First-principles data

compound; space group; functional; remark; formation energy referenced to the P21/m phases of Ag3SnSb and Cu3SnSb [meV atom⁻¹]
monoclinic Cu3Ag3Sn2Sb2; Pm, No. 6; r²SCAN; doubtful: the cell and its end members may not have kept one structure; 18.70